Within PBEsol, the (11-20) surface of Sc2In [P63/mmc] (7.5 Å film) is found to have a density of states within about 0.2 eV of the Fermi level of 1.404 states/eV per atom. Within PBEsol, the (11$\bar{2}$0) surface plane of trigonal MoGeC$_{2}$ [P3m1] (slab thickness = 4.8 Å) is found to have a density of states within about 0.2 eV of the Fermi level of 0.327 states/eV per atom. Within r2SCAN, monoclinic MoGeSi [C2/m] is found to have a density of states within about 0.2 eV of the Fermi level of 0.091 states/eV per atom. Within PBE, the (100) surface of LaSbTe [P4/nmm] (6.5 Å film) is found to have a density of states within about 0.2 eV of the Fermi level of 0.765 states/eV per atom. orthorhombic tungsten vanadium oxide WVO$_{4}$ [Cmmm] was studied in PBE, where its density of states within about 0.2 eV of the Fermi level equals 0.442 states/eV per atom, its spin polarisation near the Fermi level equals 58.92 %, its shear modulus (Hill average) equals 111.4 GPa, its Young's modulus (Hill average) equals 285.6 GPa and its largest spin moment on one atom equals 1.674 μB. hcp Cd [P63/mmc] was studied in PBE, where its density of states within about 0.2 eV of the Fermi level equals 0.220 states/eV per atom and its mean Fermi velocity equals 14.26 10⁵ m/s. Within PBE, the (010) surface plane of orthorhombic vanadium tungsten silicide VWSi$_{4}$ [Cmmm] (slab thickness = 11.7 Å) is found to have a density of states within about 0.2 eV of the Fermi level of 0.585 states/eV per atom. Within r²SCAN+rVV10, a (100) slab of titanium silicide TiSi (thickness ≈ 7 Å) is found to have a density of states within about 0.2 eV of the Fermi level of 0.594 states/eV per atom. A (10$\bar{1}$0) slab of tungsten nitride WN (thickness ≈ 8 Å) was studied in PBEsol, where its density of states within about 0.2 eV of the Fermi level equals 0.515 states/eV per atom. The (100) surface of PtPdSi2 [Pmn21] (7.1 Å film) was studied in PBE, where its density of states within about 0.2 eV of the Fermi level equals 0.385 states/eV per atom. Within rev-vdW-DF2, the (001) surface plane of rock salt HfC [Fm$\bar{3}$m] (slab thickness = 11.5 Å) is found to have a density of states within about 0.2 eV of the Fermi level of 0.148 states/eV per atom. Within LDA, orthorhombic Nb$_{2}$AsP [Imm2] (remark: doubtful) is found to have a density of states within about 0.2 eV of the Fermi level of 0.180 states/eV per atom. The (111) surface plane of face-centered cubic Au (slab thickness = 21.2 Å) was studied in PBEsol, where its density of states within about 0.2 eV of the Fermi level equals 0.300 states/eV per atom. The (0001) surface plane of hcp Y (slab thickness = 8.4 Å) was studied in LDA, where its density of states within about 0.2 eV of the Fermi level equals 1.899 states/eV per atom. Within PBE, the (001) surface of Fe [Fm-3m] (13.6 Å film) (remark: doubtful) is found to have a density of states within about 0.2 eV of the Fermi level of 1.872 states/eV per atom. Within r²SCAN+rVV10, hexagonal titanium sulfide TiS [P$\bar{6}$m2] (remark: doubtful) is found to have a density of states within about 0.2 eV of the Fermi level of 0.163 states/eV per atom. Within LDA, the (010) surface plane of orthorhombic WMoGeSi$_{3}$ [Amm2] (slab thickness = 4.6 Å) is found to have a density of states within about 0.2 eV of the Fermi level of 0.669 states/eV per atom. Within LDA, an isolated sheet of monoclinic MoSeTe [P2$_{1}$/m] (2 layers thick) is found to have a density of states within about 0.2 eV of the Fermi level of 0.353 states/eV per atom. Within AM05, tetrataenite (FeNi) is found to have a density of states within about 0.2 eV of the Fermi level of 0.636 states/eV per atom, a mean Fermi velocity of 4.558 10⁵ m/s, a spin polarisation near the Fermi level of -30.16 % and a largest spin moment on one atom of 2.485 μB. Experimentally, Fe0.5Ni0.5 (alloy, Fm-3m) has an ordered moment of 2.6 μB (for Fe, neutron diffraction and magnetometry). Within r2SCAN, WMo2AlN4 [Cm] is found to have a density of states within about 0.2 eV of the Fermi level of 0.347 states/eV per atom. The (11$\bar{2}$0) surface plane of rhombohedral lithium tin arsenide LiSn$_{2}$As$_{2}$ [R$\bar{3}$m] (slab thickness = 6.0 Å) was studied in PBEsol, where its density of states within about 0.2 eV of the Fermi level equals 0.248 states/eV per atom. tetragonal tin copper oxide SnCuO$_{2}$ [P4mm] was studied in revPBE+D3(BJ), where its density of states within about 0.2 eV of the Fermi level equals 0.386 states/eV per atom and its mean Fermi velocity equals 3.601 10⁵ m/s. A (0001) slab of intermetallic Mg$_{3}$Au (roughly 8 Å in thickness, outermost Mg sites occupied by Sc) was studied in LDA, where its density of states within about 0.2 eV of the Fermi level equals 0.687 states/eV per atom. Within PBEsol, tetragonal intermetallic TiAgAl$_{2}$ [P4/mmm] is found to have a density of states within about 0.2 eV of the Fermi level of 0.553 states/eV per atom, a mean Fermi velocity of 4.011 10⁵ m/s, a shear modulus (Hill average) of 50.25 GPa, a Young's modulus (Hill average) of 132.0 GPa, an elastic constant C11 of 200.3 GPa and an elastic constant C12 of 52.12 GPa.